{"compound": "Br₈Fe₂Ru", "space_group": "#12", "method": "r²SCAN+U+rVV10", "electrons per atom (filled shells, Fe 3d)": 6.0, "band centre from the valence band top (filled shells, Fe 3d) [eV]": -6.29, "electrons per atom (filled shells, Ru 4d)": 7.0, "band centre from the valence band top (filled shells, Ru 4d) [eV]": -1.90, "electrons per atom (filled shells, Br 4p)": 5.4, "band centre from the valence band top (filled shells, Br 4p) [eV]": -3.13}
{"compound": "Al₂NNiZr₃", "space_group": "#227", "method": "r2SCAN meta-GGA", "electrons per atom (filled shells, Zr 4d)": 2.9, "band centre from the Fermi level (filled shells, Zr 4d) [eV]": -2.27, "electrons per atom (filled shells, Ni 3d)": 8.8, "band centre from the Fermi level (filled shells, Ni 3d) [eV]": -2.12, "electrons per atom (filled shells, Al 3p)": 2.5, "band centre from the Fermi level (filled shells, Al 3p) [eV]": -2.92}
{"compound": "CuMnIrO6", "space_group": "P-1", "method": "r²SCAN+U", "electrons per atom (filled shells, O 2p)": 4.8, "band centre from the valence band top (filled shells, O 2p) [eV]": -3.66}
{"compound": "ilmenite-type ZnSiO3", "space_group": "R-3", "method": "r2SCAN meta-GGA", "electrons per atom (filled shells, Zn 3d)": 9.9, "band centre from the valence band top (filled shells, Zn 3d) [eV]": -4.04, "electrons per atom (filled shells, Si 3p)": 0.9, "band centre from the valence band top (filled shells, Si 3p) [eV]": -4.90, "electrons per atom (filled shells, O 2p)": 5.2, "band centre from the valence band top (filled shells, O 2p) [eV]": -3.01}
{"compound": "CeLa₂N₃", "space_group": "#15", "method": "r2SCAN meta-GGA", "electrons per atom (filled shells, Ce 4f)": 1.0, "band centre from the Fermi level (filled shells, Ce 4f) [eV]": -0.99, "electrons per atom (filled shells, N 2p)": 4.0, "band centre from the Fermi level (filled shells, N 2p) [eV]": -2.39}
{"compound": "RhIrGa2", "space_group": "Fm-3m", "method": "r2SCAN meta-GGA", "electrons per atom (filled shells, Rh 4d)": 8.4, "band centre from the Fermi level (filled shells, Rh 4d) [eV]": -3.36, "electrons per atom (filled shells, Ir 5d)": 8.1, "band centre from the Fermi level (filled shells, Ir 5d) [eV]": -3.61, "electrons per atom (filled shells, Ga 4s)": 1.0, "band centre from the Fermi level (filled shells, Ga 4s) [eV]": -8.56}
{"compound": "Mg4PdPtSi2", "space_group": "P-6m2", "method": "r2SCAN meta-GGA", "electrons per atom (filled shells, Pd 4d)": 9.4, "band centre from the Fermi level (filled shells, Pd 4d) [eV]": -4.60, "electrons per atom (filled shells, Pt 5d)": 9.2, "band centre from the Fermi level (filled shells, Pt 5d) [eV]": -4.85, "electrons per atom (filled shells, Si 3p)": 3.7, "band centre from the Fermi level (filled shells, Si 3p) [eV]": -3.87}
{"compound": "Ta6FeAs2", "space_group": "P-62m", "method": "r2SCAN meta-GGA", "electrons per atom (filled shells, As 4p)": 3.6, "band centre from the Fermi level (filled shells, As 4p) [eV]": -5.45}
{"compound": "Y2Pt3CuAl4", "space_group": "P-4m2", "method": "r2SCAN meta-GGA", "electrons per atom (filled shells, Al 3p)": 2.3, "band centre from the Fermi level (filled shells, Al 3p) [eV]": -3.31}
{"compound": "LaRuPF", "space_group": "P4/nmm", "method": "r2SCAN meta-GGA", "electrons per atom (filled shells, La 5d)": 1.6, "band centre from the Fermi level (filled shells, La 5d) [eV]": -3.93, "electrons per atom (filled shells, La 4f)": 0.2, "band centre from the Fermi level (filled shells, La 4f) [eV]": -2.82, "electrons per atom (filled shells, Ru 4d)": 7.4, "band centre from the Fermi level (filled shells, Ru 4d) [eV]": -3.08}
{"compound": "UHBrCl", "space_group": "R3m", "method": "r²SCAN+rVV10", "electrons per atom (filled shells, Br 4p)": 5.2, "band centre from the valence band top (filled shells, Br 4p) [eV]": -4.47, "electrons per atom (filled shells, Cl 3p)": 5.3, "band centre from the valence band top (filled shells, Cl 3p) [eV]": -5.40}
{"compound": "Cs₃Er₃S₈U", "space_group": "#166", "method": "r²SCAN+rVV10", "electrons per atom (filled shells, S 3p)": 4.8, "band centre from the valence band top (filled shells, S 3p) [eV]": -2.73}
{"compound": "AuLaO₂", "space_group": "#194", "method": "r2SCAN meta-GGA", "electrons per atom (filled shells, O 2p)": 4.8, "band centre from the valence band top (filled shells, O 2p) [eV]": -2.60}
{"compound": "Li3V5O8", "space_group": "C2/m", "method": "r²SCAN+U", "electrons per atom (filled shells, V 3d)": 3.3, "band centre from the valence band top (filled shells, V 3d) [eV]": -2.56, "electrons per atom (filled shells, O 2p)": 5.1, "band centre from the valence band top (filled shells, O 2p) [eV]": -5.32}
{"compound": "Ca₂GaSn", "space_group": "#38", "method": "r2SCAN meta-GGA", "electrons per atom (filled shells, Sn 5p)": 3.7, "band centre from the Fermi level (filled shells, Sn 5p) [eV]": -1.83}
{"compound": "AuNa₂P", "space_group": "#63", "method": "r2SCAN meta-GGA", "electrons per atom (filled shells, Au 5d)": 9.7, "band centre from the valence band top (filled shells, Au 5d) [eV]": -4.37, "electrons per atom (filled shells, P 3p)": 4.4, "band centre from the valence band top (filled shells, P 3p) [eV]": -2.08}
{"compound": "C₁₂H₇CuF₅N", "space_group": "#2", "method": "r²SCAN+rVV10", "electrons per atom (filled shells, N 2p)": 3.2, "band centre from the valence band top (filled shells, N 2p) [eV]": -5.50, "electrons per atom (filled shells, H 1s)": 0.6, "band centre from the valence band top (filled shells, H 1s) [eV]": -6.41, "electrons per atom (filled shells, Cu 3d)": 9.7, "band centre from the valence band top (filled shells, Cu 3d) [eV]": -1.02}
{"compound": "Br₂ILi₂Rb", "space_group": "#11", "method": "r²SCAN+rVV10", "electrons per atom (filled shells, Rb 4p)": 6.0, "band centre from the valence band top (filled shells, Rb 4p) [eV]": -9.34, "electrons per atom (filled shells, I 5p)": 5.7, "band centre from the valence band top (filled shells, I 5p) [eV]": -1.02, "electrons per atom (filled shells, Br 4p)": 5.8, "band centre from the valence band top (filled shells, Br 4p) [eV]": -0.98}
{"compound": "AcCdIO₆", "space_group": "#149", "method": "r2SCAN meta-GGA", "electrons per atom (filled shells, I 5p)": 1.4, "band centre from the valence band top (filled shells, I 5p) [eV]": -5.86, "electrons per atom (filled shells, O 2p)": 4.9, "band centre from the valence band top (filled shells, O 2p) [eV]": -2.19}
{"compound": "AlCu₄La₂Sn₃", "space_group": "#115", "method": "r2SCAN meta-GGA", "electrons per atom (filled shells, Al 3p)": 2.3, "band centre from the Fermi level (filled shells, Al 3p) [eV]": -2.89, "electrons per atom (filled shells, Sn 5s)": 1.4, "band centre from the Fermi level (filled shells, Sn 5s) [eV]": -7.74, "electrons per atom (filled shells, Sn 5p)": 3.1, "band centre from the Fermi level (filled shells, Sn 5p) [eV]": -2.75}
{"compound": "ordered Sr₀.₅Ca₀.₅GaSn", "space_group": "#194", "method": "r2SCAN meta-GGA", "electrons per atom (filled shells, Ga 4s)": 1.2, "band centre from the Fermi level (filled shells, Ga 4s) [eV]": -7.17, "electrons per atom (filled shells, Ga 4p)": 2.4, "band centre from the Fermi level (filled shells, Ga 4p) [eV]": -3.53, "electrons per atom (filled shells, Sn 5s)": 1.4, "band centre from the Fermi level (filled shells, Sn 5s) [eV]": -7.90}
{"compound": "DyKMnSe₃", "space_group": "#63", "method": "r²SCAN+rVV10", "electrons per atom (filled shells, K 3p)": 6.0, "band centre from the valence band top (filled shells, K 3p) [eV]": -13.44, "electrons per atom (filled shells, Dy 5d)": 1.9, "electrons per atom (filled shells, Mn 3d)": 5.4, "band centre from the valence band top (filled shells, Mn 3d) [eV]": -2.53, "electrons per atom (filled shells, Se 4p)": 4.9}
{"compound": "Al₃Ge₂Mg₃Rh", "space_group": "#189", "method": "r2SCAN meta-GGA", "electrons per atom (filled shells, Ge 4p)": 3.7, "band centre from the Fermi level (filled shells, Ge 4p) [eV]": -2.89}
{"compound": "La8RhPt2", "space_group": "C2/m", "method": "r2SCAN meta-GGA", "electrons per atom (filled shells, Pt 5d)": 8.8, "band centre from the Fermi level (filled shells, Pt 5d) [eV]": -3.60}
{"compound": "CCoGaSc₂", "space_group": "#123", "method": "r2SCAN meta-GGA", "electrons per atom (filled shells, Sc 3d)": 1.8, "band centre from the Fermi level (filled shells, Sc 3d) [eV]": -2.44, "electrons per atom (filled shells, Co 3d)": 7.6, "band centre from the Fermi level (filled shells, Co 3d) [eV]": -2.69, "electrons per atom (filled shells, Ga 4s)": 1.3, "band centre from the Fermi level (filled shells, Ga 4s) [eV]": -6.68}
{"compound": "Au₂Cs₆ORb₂", "space_group": "#12", "method": "r2SCAN meta-GGA", "electrons per atom (filled shells, Cs 5p)": 6.0, "band centre from the Fermi level (filled shells, Cs 5p) [eV]": -10.65, "electrons per atom (filled shells, Rb 4p)": 6.0, "band centre from the Fermi level (filled shells, Rb 4p) [eV]": -13.86, "electrons per atom (filled shells, Au 5d)": 9.9, "band centre from the Fermi level (filled shells, Au 5d) [eV]": -4.19}
{"compound": "LaO₄Sc₂", "space_group": "#227", "method": "r2SCAN meta-GGA", "electrons per atom (filled shells, O 2p)": 4.9, "band centre from the Fermi level (filled shells, O 2p) [eV]": -6.38}
{"compound": "B₆Nb₃Ti₂", "space_group": "#65", "method": "r2SCAN meta-GGA", "electrons per atom (filled shells, Ti 3d)": 2.8, "band centre from the Fermi level (filled shells, Ti 3d) [eV]": -2.11, "electrons per atom (filled shells, Nb 4d)": 4.1, "band centre from the Fermi level (filled shells, Nb 4d) [eV]": -3.06, "electrons per atom (filled shells, B 2p)": 2.5, "band centre from the Fermi level (filled shells, B 2p) [eV]": -4.37}
{"compound": "cubic perovskite CsF₃Hg", "space_group": "#221", "method": "r2SCAN meta-GGA", "electrons per atom (filled shells, Cs 5p)": 6.0, "band centre from the valence band top (filled shells, Cs 5p) [eV]": -6.20, "electrons per atom (filled shells, Hg 5d)": 9.9, "band centre from the valence band top (filled shells, Hg 5d) [eV]": -4.44, "electrons per atom (filled shells, F 2p)": 5.8, "band centre from the valence band top (filled shells, F 2p) [eV]": -2.71}
{"compound": "Ga₂GePd₅", "space_group": "#55", "method": "r2SCAN meta-GGA", "electrons per atom (filled shells, Ge 4s)": 1.4, "band centre from the Fermi level (filled shells, Ge 4s) [eV]": -9.79, "electrons per atom (filled shells, Ge 4p)": 2.7, "band centre from the Fermi level (filled shells, Ge 4p) [eV]": -4.49}
{"compound": "platinum", "space_group": "#139", "method": "r2SCAN meta-GGA", "electrons per atom (filled shells, Pt 5d)": 8.9, "band centre from the Fermi level (filled shells, Pt 5d) [eV]": -3.39}
{"compound": "GeIn₇O₈Rh", "space_group": "#216", "method": "r2SCAN meta-GGA", "electrons per atom (filled shells, Ge 4s)": 0.6, "band centre from the valence band top (filled shells, Ge 4s) [eV]": -8.32, "electrons per atom (filled shells, Ge 4p)": 1.0, "band centre from the valence band top (filled shells, Ge 4p) [eV]": -5.27, "electrons per atom (filled shells, O 2p)": 4.9, "band centre from the valence band top (filled shells, O 2p) [eV]": -3.84}